{"compound": "monoclinic NbS4W", "space_group": "Cm, No. 8", "method": "DFT-PBEsol", "density of electronic states g(E) within roughly 0.2 eV on either side of the Fermi level [states/eV per atom]": 0.450}
{"compound": "monoclinic Mg2Si2Zn", "space_group": "P2/c, No. 13", "method": "PBE+D4", "density of electronic states g(E) within roughly 0.2 eV on either side of the Fermi level [states/eV per atom]": 0.252}
{"compound": "(001)-oriented rock salt titanium(III) nitride surface", "space_group": "Fm-3m, No. 225", "system": "4.2 Å film", "method": "DFT (LDA)", "density of electronic states g(E) within roughly 0.2 eV on either side of the Fermi level [states/eV per atom]": 0.537}
{"compound": "FeNi2", "space_group": "I4/mmm", "system": "(110) surface, 7.1 Å film", "method": "DFT-PBE", "density of electronic states g(E) within roughly 0.2 eV on either side of the Fermi level [states/eV per atom]": 1.096, "maximum site-projected spin moment [μ_B]": 3.006}